With rev-vdW-DF2, we obtain for the reaction Ni(iPr-dad)2* → Ni(iPr-dad)* + iPr-dad* on Ni/Si-terminated NiSi(111) precovered with 2.6 H per nm² (1.54 nm² cell, iPr-dad: 1,4-diisopropyl-1,4-diazabutadiene) (remark: the layer rearranges into a higher form than its reference, and a lower one may exist; DFT didn't follow the whole path; the saddle is mainly another motion than the bond's breaking) a d(Ni–N) at the transition state for the bond being cleaved of 2.22 Å, a magnitude of the imaginary vibrational wavenumber at the saddle point, slab kept rigid of 59 1/cm, a net charge on the adsorbate at the saddle point (Bader partitioning) of -1.01 e and a ZPE correction to Ea,fwd of -0.05 eV.